1. MgTi4N5 (C2/m): phonons alone in r²SCAN, at 300 K electron λ_mfp (300 K, r2SCAN) 3.0 nm
2. Zr3Tc2Zn (P-3m1): phonons alone in r²SCAN, at 300 K electron λ_mfp (300 K, r2SCAN) 8.9 nm